DFT results

Calculations on ZrP2O6F2 (space group P-3m1) (+1% biaxial strain in the (0001) plane) with SevenNet-0+D3(BJ) (machine-learned potential) yield a lowest zone-center optical phonon frequency (negative if imaginary) of 31.06 cm^-1. Calculations on CaTi2Se5 (space group C2) with MACE-MPA-0 (machine-learned potential) (remark: doubtful: it relaxed to a cell whose proportions differ from the given one's by over 8%) yield a lowest zone-center optical phonon frequency (negative if imaginary) of -45.71 cm^-1.